Compound	Space group	System	Theory	Result
VSiB	Cmcm	compare: mixture	BEEF-vdW	formation energy calculated with the BEEF-vdW functional -0.578 eV per atom; BEEF-vdW ensemble spread in E_form 0.206 eV per atom; ensemble uncertainty of the reaction energy for formation from the competing phases 78 meV atom⁻¹; share of ensemble functionals that energetically favor it over the mixture of competing phases 43 %
Zn₅CuMg₃	P3̄m1	compare: elements	BEEF-vdW	formation energy calculated with the BEEF-vdW functional -0.142 eV per atom; BEEF-vdW ensemble spread in E_form 0.025 eV per atom